DFT results

- monoclinic HfO2(010) between TiN(001) electrodes with 7.5 more O per nm², Hf atom (bonded to 7 O at 2.01 to 2.23 Å; 3.4 Å from the defect's centre; 3.7 Å into the monoclinic HfO2(010) from the electrode's outer plane) at La on Hf's site (3.0 Å into the monoclinic HfO2(010) from the electrode's outer plane) in a stack: PBEsol ΔSCF on r2SCAN geometries (remark: atoms' shifts narrowly missed their lab check; one small model of the interface; includes a wider rearrangement of the stack; the oxide's binding energies are probably too high) ΔE_B(Hf 4f) relative to HfF₄ vapor (solid referred to the Fermi level, vapor to the vacuum level) -9.57 eV
- metal-insulator-metal stack (monoclinic HfO₂(001), Ti₃AlC(001) electrodes), Hf atom (bonded to 6 O at 2.01 to 2.49 Å and 1 Al at 3.08 Å; 2.8 Å into the monoclinic HfO2(001) from the electrode's outer plane) in a stack: PBEsol ΔSCF on r2SCAN geometries (remark: atoms' shifts narrowly missed their lab check; one small model of the interface; the stack's own moments are left out; a final state screened by an electron from the metal, up to 1 eV under the poorly screened one; the oxide's binding energies are probably too high) ΔE_B(Hf 4f) relative to HfF₄ vapor (solid referred to the Fermi level, vapor to the vacuum level) -8.46 eV
- a-HfO₂ between tungsten (110) contacts, Hf atom (bonded to 4 O at 1.99 to 2.44 Å and 3 W at 2.92 to 3.69 Å; 2.7 Å into the amorphous HfO2 from the electrode's outer plane) in a stack: r2SCAN ΔSCF (remark: atoms' shifts narrowly missed their lab check; one small model of the interface; the stack has a lower, rebuilt form; a final state screened by an electron from the metal, up to 1 eV under the poorly screened one; the oxide's binding energies are probably too high) ΔE_B(Hf 4f) relative to HfF₄ vapor (solid referred to the Fermi level, vapor to the vacuum level) -9.24 eV
- amorphous HfO₂ sandwiched between TaN(001) electrodes with 4.8 additional O atoms/nm², Hf atom (bonded to 7 O at 2.04 to 2.38 Å and 1 N at 2.36 Å; 2.5 Å into the amorphous HfO2 from the electrode's outer plane) in a stack: LAK ΔSCF on r2SCAN geometries (remark: atoms' shifts narrowly missed their lab check; one small model of the interface; the stack has a lower, rebuilt form; a final state screened by an electron from the metal, up to 1 eV under the poorly screened one; the oxide's binding energies are probably too high) ΔE_B(Hf 4f) relative to HfF₄ vapor (solid referred to the Fermi level, vapor to the vacuum level) -8.06 eV
- o-phase Hf₀.₅Zr₀.₅O₂ with W(001) top and bottom electrodes and 6.0 added O per nm², Hf atom (bonded to 7 O at 2.09 to 2.27 Å; 2.3 Å from the defect's centre; 2.8 Å into the orthorhombic Hf0.5Zr0.5O2 from the electrode's outer plane that the polarization points away from) at an O vacancy (3.9 Å into the orthorhombic Hf0.5Zr0.5O2 from the electrode's outer plane that the polarization points away from) in a stack: r2SCAN ΔSCF (remark: atoms' shifts narrowly missed their lab check; one small model of the interface; the stack has a lower, rebuilt form; includes a wider rearrangement of the stack; a final state screened by an electron from the metal, up to 1 eV under the poorly screened one; the oxide's binding energies are probably too high) ΔE_B(Hf 4f) relative to HfF₄ vapor (solid referred to the Fermi level, vapor to the vacuum level) -8.61 eV
- o-phase HfO₂(100) on an amorphous Al₂O₃ layer, mean line of the regular Hf atoms inside the orthorhombic HfO2 in a stack: r2SCAN ΔSCF on HSE06 geometries (remark: one small model of the interface) difference of the Hf 4f binding energy from that of gaseous HfF4 (the solid's counted from the valence band maximum of orthorhombic HfO2, and the gas's from the vacuum level) -10.82 eV
- TiN(111)/o-Hf₀.₅Zr₀.₅O₂/TiN(111) capacitor with 5.6 excess O atoms/nm², Hf atom (bonded to 5 O at 2.05 to 2.15 Å and 1 F at 2.17 Å; bonded to the added F; 3.0 Å into the orthorhombic Hf0.5Zr0.5O2 from the electrode's outer plane that the polarization points towards) at F on O's site (2.0 Å into the orthorhombic Hf0.5Zr0.5O2 from the electrode's outer plane that the polarization points towards) in a stack: PBEsol ΔSCF on r2SCAN geometries (remark: atoms' shifts narrowly missed their lab check; one small model of the interface; the oxide has a head-to-head domain wall; a final state screened by an electron from the metal, up to 1 eV under the poorly screened one; the oxide's binding energies are probably too high) ΔE_B(Hf 4f) relative to HfF₄ vapor (solid referred to the Fermi level, vapor to the vacuum level) -8.70 eV
- monoclinic HfO2(010) between Mo(110) electrodes, Hf atom (bonded to 5 O at 2.05 to 2.30 Å and 2 Mo at 3.13 to 3.42 Å; 2.8 Å into the monoclinic HfO2(010) from the electrode's outer plane) in a stack: PBEsol ΔSCF on r2SCAN geometries (remark: atoms' shifts narrowly missed their lab check; one small model of the interface; a final state screened by an electron from the metal, up to 1 eV under the poorly screened one; the oxide's binding energies are probably too high) ΔE_B(Hf 4f) relative to HfF₄ vapor (solid referred to the Fermi level, vapor to the vacuum level) -9.00 eV